Calculated properties

## tetragonal PtNiSi4 (P4/mmm)
HSE06 results
electronic DOS in a window of about ±0.4 eV centered on the Fermi energy: 0.206 states/eV per atom

## monoclinic Si2SSe3 (Cm)
r²SCAN+D3(BJ) results
a-axis lattice constant: 11.35 Å
unit cell dimension b: 5.751 Å
cell parameter along the c axis: 5.807 Å
conventional unit-cell parameter β: 120.5 deg

## tetragonal ZnHgMg2Se4 (100) surface (I-42m), 8.9 Å slab
PBEsol results
computed minimum direct band gap: 1.179 eV

## rhombohedral Ru3Ti2Sb2 (R3m)
r2SCAN results
electron effective mass m*: 0.69 m₀

## tetragonal Co5Ti3B2 (P4/mbm), C_i^0, supercell size: 40 atoms
HSE06 results
electronic DOS in a window of about ±0.4 eV centered on the Fermi energy: 0.266 states/eV per atom

## monoclinic Al4Sc3YN8 (Cm), V_Sc^0 (site 2 of 3), 64-atom supercell, elemental reference states
PET-MAD-S 1.6 (machine-learned potential) results
ΔE_f: 8.35 eV

## Cu2SnCl6 (R3), sheet, 4 layers
TASK results
remark: doubtful
ionization potential (IP): 5.51 eV

## SnSbTe3 (P21/m), P substituting for Sb, 1 in 8
PET-OMAD-S (machine-learned potential) results
remark: doubtful: it includes the strain energy of another functional's geometry
substitution energy E_sub: 0.78 eV

## orthorhombic CoTiP (010) surface (Pnma), 3.5 Å slab
PBEsol results
electronic DOS in a window of about ±0.2 eV centered on the Fermi energy: 1.046 states/eV per atom

## stibnite Sb2S3 (Pnma), Hf_Sb (3-fold site), substituted fraction x = 1/16
HSE06+D3(BJ) results
remark: doubtful: it includes the strain energy of another functional's geometry
substitution energy E_sub: -2.89 eV

## Ti4SnC2P (P-6m2), (11-20) surface, 7.9 Å film
HSE06 results
electronic DOS in a window of about ±0.2 eV centered on the Fermi energy: 0.288 states/eV per atom

## trigonal In3N2As (P3m1)
r2SCAN results
a-axis lattice constant: 3.744 Å
cell parameter along the c axis: 9.528 Å

## Ti5WGe2Si2 (Cmmm), (010) surface, 6.5 Å film
PBEsol results
surface energy σ: 1.49 J m-2

## Ti6In2N (Fm-3m), (111) surface, 4.8 Å film
r²SCAN+SOC results
remark: doubtful: it includes the strain energy of another functional's geometry
surface energy σ: 1.83 J m-2

## tetragonal Zn4S3Te (I-42m)
PBEsol results
atomic volume: 21.1 Å³ per atom

## monoclinic GaIn3P2Sb2 (Pm), V_P^0 (next to 2 Ga and 2 In), supercell size: 32 atoms
r2SCAN results
electronic DOS in a window of about ±0.4 eV centered on the Fermi energy: 0.176 states/eV per atom